MnGaSi [I4/mmm], +1% biaxial strain in the (001) plane / GGA-PBEsol / lowest optical phonon at the zone centre (negative if imaginary): 81.40 cm⁻¹
TaW2CN2 [Cm] / SevenNet-0 (machine-learned potential) / volume: 10.7 Å³/atom
Nb2TaIr [P4_2/mmc] / HSE / computed band gap: 0.00 eV
RhAsS [P2_13] / GGA-PBEsol / volume: 15.9 Å³/atom
bulk Janus 3R-MoSSe, biaxially strained by +1.5% in the (0001) plane / r2SCAN+D3(BJ) / volume: 19.5 Å³/atom
2H-TaSe2 [P63/mmc], +3.38% shear strain between [1-100] and [0001] / N12 / density of states within about 0.2 eV of the Fermi level: 0.807 states/eV per atom
Co2RuSi2 [I4/mmm], biaxially strained by -1% in the (001) plane / PET-OMat-S (machine-learned potential) / energy relative to the unstrained cell: 1.781 meV/atom / mean in-plane stress, positive in tension: -2.314 GPa
ordered Sn0.4Ge0.2Si0.4 [R-3m], biaxially strained by -1.6% in the (0001) plane / PET-MAD-S 1.6 (machine-learned potential) (remark: without LO-TO splitting) / highest zone-center phonon: 436 cm-1
ordered In0.25Al0.75P [P3m1] / GGA-PBEsol / static dielectric constant: 11.2
iron telluride (FeTe) [P6_3/mmc] / r2SCAN+rVV10 / magnetic moment: 1.35 μB/atom
RbKNa2S2 [P4mm] / AM05 / volume: 27.1 Å³/atom
CaOCl [C2/m] / r²SCAN / electron effective mass: 1.78 m_e
CsPb2F5 [I4/mmm] / r2SCAN+rVV10+SOC / formation energy: -2.59 eV/atom
Ca3SiO5 [P-43m] / HSE / electron effective mass: 0.44 m_e
ordered K0.5Na0.5InI0.5Br1.5 [Pm] / HSE / density: 3.720 g/cm³ / mean distance to the nearest neighbour: 3.227 Å / lattice constant a: 8.120 Å / lattice constant b: 4.644 Å / lattice constant c: 8.270 Å / β of the conventional cell: 109.6 °
FePtSi2 [P4/mmm] / r²SCAN / magnetic moment: 0.40 μB/atom
In5PBi2Sb2 [R3m] / HSE (remark: doubtful: it includes the strain energy of another functional's geometry) / formation energy: -0.13 eV/atom
V4AlC2P [P-6m2] / optB88-vdW / computed band gap: 0.00 eV
HfSnO [P3m1] / r2SCAN+rVV10 / formation energy: -1.65 eV/atom
H2AlCl5 [P1] / HSE06+D3(BJ) (remark: doubtful) / hole mass (harmonic mean over directions): 5.270 m_e
ordered In0.4Ga0.6Sb0.6As0.4 [R3m] / MACE-MPA-0 (machine-learned potential) / formation energy: -0.17 eV/atom
BiSbSe3 [P2/m] / SCAN+rVV10 / volume: 28.1 Å³/atom
ordered CsCl0.25Br0.75 [Pm-3m] / r²SCAN / lowest optical phonon at the zone centre (negative if imaginary): 23.59 cm⁻¹ / mean electronic relative permittivity: 2.411 / long-wavelength refractive index (mean over directions): 1.553 / birefringence (extraordinary less ordinary index): 0.000
aluminum (Al) [R-3m] / HSE / density of states within about 0.4 eV of the Fermi level: 0.320 states/eV per atom / highest zone-centre vibration of the computed cell: 292.2 cm⁻¹